First-principles data

Ba$_2$CaTe$_3$ (space group Fddd) by r2SCAN+rVV10 → distance to the next valence band 0.00 eV
Sr$_4$P$_2$IBr (space group R$\bar{3}$m) by r2SCAN+rVV10 → distance to the next valence band 0.00 eV